DFT results

LaAgZn₂ in #63 by r2SCAN -> zz component of the Zn electric-field-gradient tensor in its principal axis system -2.87 ×10²¹ V/m², ηQ(Zn) 0.45, absolute value of the nuclear quadrupole coupling constant of zinc 8.47 MHz, position of the highest-frequency peak in the zinc NQR spectrum 2.45 MHz
NbV₅Ru₆ in #65 by r2SCAN -> E_f -0.28 eV atom⁻¹
Ti₄HgGaN₂ in #187 by r2SCAN -> hyperbolic spectral bandwidth Δ(ħω) 0.00 eV, absorptive part ε2 of the interband dielectric function averaged from 800 to 2500 nm 42
TiCuZn in #129 by r2SCAN -> absolute value of the nuclear quadrupole coupling constant of copper 9.27 MHz, position of the highest-frequency peak in the copper NQR spectrum 4.63 MHz, zz component of the Zn electric-field-gradient tensor in its principal axis system -1.32 ×10²¹ V/m², ηQ(Zn) 0.00, absolute value of the nuclear quadrupole coupling constant of zinc 3.89 MHz, position of the highest-frequency peak in the zinc NQR spectrum 1.17 MHz
Ba2MgIn2 in C2/m by r2SCAN -> average Bader charge of Ba 1.12 e, average Bader charge of Mg 1.04 e, average Bader charge of In -1.64 e
RbGeI2Br in Cm by r2SCAN+rVV10 -> CBM effective mass 0.19 m₀
SmNiSb₂ in #129 by r2SCAN (remark: 4f levels left out) -> calculated E_gap with SO coupling 0.00 eV
AmSeS in #14 by r2SCAN -> V/N 22.6 Å^3/atom